Calculated properties

r2SCAN+rVV10 gives a-Zr-W-O (cation ratio Zr:W = 83:17) (remark: a learned potential made the glass) a Cahill-Pohl minimum thermal conductivity at 300 K of 0.98 W m-1 K-1, a Cahill–Pohl κ_min(T → ∞) of 1.1 W m-1 K-1, a compressional wave velocity of 5.42 km/s and a shear wave velocity of 2.81 km/s.
r2SCAN+rVV10 predicts that amorphous Ge15S50Te35 (remark: a learned potential made the glass; its conductivities tend to be high) has a Cahill-Pohl minimum thermal conductivity at 300 K of 0.29 W m-1 K-1, a Cahill–Pohl κ_min(T → ∞) of 0.29 W m-1 K-1, a compressional wave velocity of 2.40 km/s and a shear wave velocity of 1.33 km/s.
r2SCAN+rVV10 gives a-Te-Se-Ge (19 at.% Se and 5 at.% Ge, balance Te) (remark: a learned potential made the glass; its conductivities tend to be high) a Cahill-Pohl minimum thermal conductivity at 300 K of 0.23 W m-1 K-1, a Cahill–Pohl κ_min(T → ∞) of 0.23 W m-1 K-1, a compressional wave velocity of 2.14 km/s and a shear wave velocity of 1.15 km/s.
r2SCAN+rVV10 predicts that amorphous Ge-doped HfO₂ (8 cation % Ge) (remark: a learned potential made the glass) has a Cahill-Pohl minimum thermal conductivity at 300 K of 0.91 W m-1 K-1, a Cahill–Pohl κ_min(T → ∞) of 1.0 W m-1 K-1, a compressional wave velocity of 4.73 km/s and a shear wave velocity of 2.45 km/s.
r2SCAN+rVV10 gives a-IGTO (Ga:Sn:In = 39:32:29) (remark: a learned potential made the glass) a Cahill-Pohl minimum thermal conductivity at 300 K of 0.98 W m-1 K-1, a Cahill–Pohl κ_min(T → ∞) of 1.1 W m-1 K-1, a compressional wave velocity of 5.29 km/s and a shear wave velocity of 2.71 km/s.
r2SCAN+rVV10 gives amorphous Si59Sr33Ca8 oxide (remark: a learned potential made the glass) a Cahill-Pohl minimum thermal conductivity at 300 K of 0.89 W m-1 K-1, a Cahill–Pohl κ_min(T → ∞) of 0.99 W m-1 K-1, a compressional wave velocity of 5.01 km/s and a shear wave velocity of 2.78 km/s.
r2SCAN+rVV10 gives amorphous titanium lead oxide (Ti₀.₆₂Pb₀.₃₈O₁.₆₂) (remark: a learned potential made the glass) a Cahill-Pohl minimum thermal conductivity at 300 K of 0.70 W m-1 K-1, a Cahill–Pohl κ_min(T → ∞) of 0.75 W m-1 K-1, a compressional wave velocity of 3.91 km/s and a shear wave velocity of 2.02 km/s.
r2SCAN+rVV10 predicts that a-B-N (46 at.% N, balance B, density 2.151 g/cm³) (remark: a learned potential made the glass) has a Cahill-Pohl minimum thermal conductivity at 300 K of 1.7 W m-1 K-1, a Cahill–Pohl κ_min(T → ∞) of 2.7 W m-1 K-1, a compressional wave velocity of 10.3 km/s and a shear wave velocity of 5.86 km/s.
r2SCAN+rVV10 gives amorphous lanthanum zirconium germanium oxide (La₀.₅₁Zr₀.₄₂Ge₀.₀₇O₁.₇₄₅) (remark: a learned potential made the glass) a Cahill-Pohl minimum thermal conductivity at 300 K of 0.83 W m-1 K-1, a Cahill–Pohl κ_min(T → ∞) of 0.91 W m-1 K-1, a compressional wave velocity of 4.87 km/s and a shear wave velocity of 2.51 km/s.
r2SCAN+rVV10 gives amorphous Ga12Se74Te14 (remark: a learned potential made the glass; its conductivities tend to be high) a Cahill-Pohl minimum thermal conductivity at 300 K of 0.26 W m-1 K-1, a Cahill–Pohl κ_min(T → ∞) of 0.26 W m-1 K-1, a compressional wave velocity of 2.22 km/s and a shear wave velocity of 1.18 km/s.
r2SCAN+rVV10 predicts that amorphous Hf62Zr38 oxynitride with 47% N (remark: a learned potential made the glass) has a Cahill-Pohl minimum thermal conductivity at 300 K of 0.95 W m-1 K-1, a Cahill–Pohl κ_min(T → ∞) of 1.1 W m-1 K-1, a compressional wave velocity of 5.20 km/s and a shear wave velocity of 2.70 km/s.
r2SCAN+rVV10 gives amorphous Hf30Zr25Ti23Al22 oxide (remark: a learned potential made the glass) a Cahill-Pohl minimum thermal conductivity at 300 K of 1.1 W m-1 K-1, a Cahill–Pohl κ_min(T → ∞) of 1.2 W m-1 K-1, a compressional wave velocity of 5.63 km/s and a shear wave velocity of 2.91 km/s.
r2SCAN+rVV10 gives amorphous indium tin zinc tungsten oxide (In₀.₄₁Sn₀.₂₃Zn₀.₂₂W₀.₁₄O₁.₇₁₅) (remark: a learned potential made the glass) a Cahill-Pohl minimum thermal conductivity at 300 K of 0.86 W m-1 K-1, a Cahill–Pohl κ_min(T → ∞) of 0.94 W m-1 K-1, a compressional wave velocity of 4.60 km/s and a shear wave velocity of 2.36 km/s.
r2SCAN+rVV10 predicts that a-Hf₂₅.₉Al₁₄.₆O₃₁.₆N₂₈ (remark: a learned potential made the glass) has a Cahill-Pohl minimum thermal conductivity at 300 K of 0.99 W m-1 K-1, a Cahill–Pohl κ_min(T → ∞) of 1.1 W m-1 K-1, a compressional wave velocity of 5.19 km/s and a shear wave velocity of 2.73 km/s.
r2SCAN+rVV10 predicts that a-Al₂₅.₁Hf₁₁.₇Si₅O₃₂.₆N₂₅.₆ (remark: a learned potential made the glass) has a Cahill-Pohl minimum thermal conductivity at 300 K of 1.2 W m-1 K-1, a Cahill–Pohl κ_min(T → ∞) of 1.5 W m-1 K-1, a compressional wave velocity of 6.52 km/s and a shear wave velocity of 3.50 km/s.
r2SCAN+rVV10 gives a-Sb-Te-Ge-Ag (30 at.% Te, 19 at.% Ge and 13 at.% Ag, balance Sb) (remark: a learned potential made the glass; its conductivities tend to be high) a Cahill-Pohl minimum thermal conductivity at 300 K of 0.32 W m-1 K-1, a Cahill–Pohl κ_min(T → ∞) of 0.33 W m-1 K-1, a compressional wave velocity of 2.69 km/s and a shear wave velocity of 1.46 km/s.
r2SCAN+rVV10 predicts that a-ZTO (Sn:Zn = 80:20) (remark: a learned potential made the glass) has a Cahill-Pohl minimum thermal conductivity at 300 K of 0.96 W m-1 K-1, a Cahill–Pohl κ_min(T → ∞) of 1.1 W m-1 K-1, a compressional wave velocity of 5.23 km/s and a shear wave velocity of 2.64 km/s.
r2SCAN+rVV10 predicts that amorphous Si40Se60 (remark: a learned potential made the glass; its conductivities tend to be high) has a Cahill-Pohl minimum thermal conductivity at 300 K of 0.31 W m-1 K-1, a Cahill–Pohl κ_min(T → ∞) of 0.32 W m-1 K-1, a compressional wave velocity of 2.62 km/s and a shear wave velocity of 1.48 km/s.
r2SCAN+rVV10 predicts that a-HZO (Zr:Hf = 94:6) (remark: a learned potential made the glass) has a Cahill-Pohl minimum thermal conductivity at 300 K of 1.1 W m-1 K-1, a Cahill–Pohl κ_min(T → ∞) of 1.2 W m-1 K-1, a compressional wave velocity of 5.84 km/s and a shear wave velocity of 3.01 km/s.
r2SCAN+rVV10 predicts that a-TiO₂ (remark: a learned potential made the glass) has a Cahill-Pohl minimum thermal conductivity at 300 K of 1.2 W m-1 K-1, a Cahill–Pohl κ_min(T → ∞) of 1.5 W m-1 K-1, a compressional wave velocity of 6.55 km/s and a shear wave velocity of 3.47 km/s.
r2SCAN+rVV10 gives a-SiN₀.₃₃₃ (density 2.549 g/cm³) (remark: a learned potential made the glass) a Cahill-Pohl minimum thermal conductivity at 300 K of 1.2 W m-1 K-1, a Cahill–Pohl κ_min(T → ∞) of 1.6 W m-1 K-1, a compressional wave velocity of 8.34 km/s and a shear wave velocity of 4.76 km/s.
r2SCAN+rVV10 gives amorphous Si6Se94 (remark: a learned potential made the glass; its conductivities tend to be high) a Cahill-Pohl minimum thermal conductivity at 300 K of 0.23 W m-1 K-1, a Cahill–Pohl κ_min(T → ∞) of 0.23 W m-1 K-1, a compressional wave velocity of 2.00 km/s and a shear wave velocity of 1.08 km/s.
r2SCAN+rVV10 predicts that a-SiC₁.₂₅₈N₀.₉₆₈ (density 3.157 g/cm³) (remark: a learned potential made the glass) has a Cahill-Pohl minimum thermal conductivity at 300 K of 1.7 W m-1 K-1, a Cahill–Pohl κ_min(T → ∞) of 3.1 W m-1 K-1, a compressional wave velocity of 11.4 km/s and a shear wave velocity of 6.41 km/s.
r2SCAN+rVV10 gives amorphous Zr76Hf12Ti12 oxide (remark: a learned potential made the glass) a Cahill-Pohl minimum thermal conductivity at 300 K of 1.1 W m-1 K-1, a Cahill–Pohl κ_min(T → ∞) of 1.3 W m-1 K-1, a compressional wave velocity of 6.02 km/s and a shear wave velocity of 3.03 km/s.